DFT (LDA) run on hcp Ag in P63/mmc, Ta substituting for Ag, 1 in 36 (remark: doubtful: it includes the strain energy of another functional's geometry) finished: ΔE_sub = 1.79 eV